First-principles data

Crystal; Case; Functional; Remark; Reaction energy of the ligand's uptake [eV]
amorphous AlF3; reaction Al(NMe2)2* + F* + HNMe2(g) → Al(NMe2)3* + HF(g) at a top Al atom (originally bonded to 5 F), 1.39 nm² cell; RPBE//r2SCAN+rVV10; "not checked against measurements; one site of one small amorphous model"; 1.38
amorphous HfF4; reaction Hf* + F* + Sn(acac)2(g) → Hf(acac)* + SnF(acac)(g) at a top Hf atom (originally bonded to 6 F), 1.39 nm² cell; rev-vdW-DF2//r2SCAN+rVV10; "not checked against measurements; one site of one small amorphous model"; -1.05